{"formula": "ABW-type LiZnPO4·H2O", "case": "(110) slab, half a layer of Li2H4 termination above O", "xc": "DFT-r2SCAN", "surface energy [J/m²]": 0.45}
{"formula": "wurtzite CdTe", "sg": "P6_3mc", "case": "Cr-on-Cd substitution, at the allowed chemical potentials that minimize its formation energy", "xc": "r²SCAN+rVV10 with HSE06 band edges", "E_f(q = +2, EF = E_VBM) [eV]": 0.73, "E_f(q = +1, EF = E_VBM) [eV]": 0.52, "E_f(q = 0, EF = E_VBM) [eV]": 0.87, "E_f(q = -1, EF = E_VBM) [eV]": 2.14}
{"formula": "witherite (BaCO3)", "sg": "Pnma", "case": "Ba hopping between interstitial positions, ion charge: 2, path: the easiest", "xc": "HSE06 on a learned potential's paths", "E_mig [eV]": 0.53}
{"formula": "Ba2Cu2O3", "sg": "C2/m", "case": "neutral O vacancy, site 2a at 0 0 0, O-rich", "xc": "DFT-r2SCAN", "E_f [eV]": 4.48}